{"formula": "Cs1 In1 O2", "sg": "R-3m, #166", "xc": "WC", "formation energy [eV atom⁻¹]": -1.52}
{"formula": "Sc3GaO", "sg": "P63/mmc", "xc": "DFT-r2SCAN", "formation energy [eV atom⁻¹]": -1.61}
{"formula": "Ge1 Hf1 O8 Sn2", "sg": "Immm, #71", "xc": "DFT (LDA)", "remark": "doubtful: it includes the strain energy of another functional's geometry", "formation energy [eV atom⁻¹]": -2.43}
{"formula": "Ge1 Mg1 O8 Zn5", "sg": "Immm, #71", "xc": "DFT (LDA)", "remark": "doubtful: it includes the strain energy of another functional's geometry", "formation energy [eV atom⁻¹]": -1.92}
{"formula": "ordered MoIn0.5Ga0.5O4", "sg": "Imm2, #44", "xc": "r²SCAN+rVV10", "formation energy [eV atom⁻¹]": -2.01}
{"formula": "Nb1 Sn1 Ti2", "sg": "P4/mmm, #123", "xc": "SOGGA11", "formation energy [eV atom⁻¹]": -0.34}
{"formula": "Zn4N2BrI", "sg": "R-3m", "xc": "PET-MAD-S 1.6 (machine-learned potential)", "formation energy [eV atom⁻¹]": -0.07}
{"formula": "CdZn4SSe4", "sg": "R3m", "xc": "DFT-PBEsol", "formation energy [eV atom⁻¹]": -0.65}